Compound  Functional  Remark  log₁₀ of the desorption rate coefficient in s⁻¹ at 200 °C  log₁₀ of the desorption rate coefficient in s⁻¹ at 300 °C  log₁₀ of the desorption rate coefficient in s⁻¹ at 400 °C
AlClI2 adsorbed on Al/Cu-terminated θ-CuAl2(101)  detailed balance with unit sticking on RPBE//rev-vdW-DF2  the same calculation in rev-vdW-DF2 missed its lab check on binding energies; some starts fell apart, so it may be short-lived  7.9  9.4  10.4